Simulation summary

1. α-cristobalite SiO2(101) slab terminated by 2.4 Me3SiO and 2.4 OH groups per nm² of surface, C atom (in C5H2F6O2; bonded to H and 2 C) of reacted hexafluoroacetylacetone (enol) (turned into C6H5F6O2 (with CH3 from the slab, on Si)), adsorption density 0.61 nm⁻²: r²SCAN ΔSCF on r²SCAN+rVV10 geometries (remark: its lab check passed, but had no case like this; one of several forms of this termination; other products may be lower) C 1s XPS binding energy referred to the vacuum level of the surface before adsorption and calibrated to a single measured peak 289.56 eV